formula; symmetry; functional; mean distance between the lithium site and the 4 closest atoms [Å]
Sr2Li2TiSe5; C2/m; DFT (r2SCAN); 2.526
LiFeBr₂I₂; C2, #5; hybrid DFT (HSE06); 2.678
Li2CdSiS2Se2; C2; hybrid DFT (HSE06); 2.472
Li3PSSe3; Cm; DFT (PBEsol); 2.522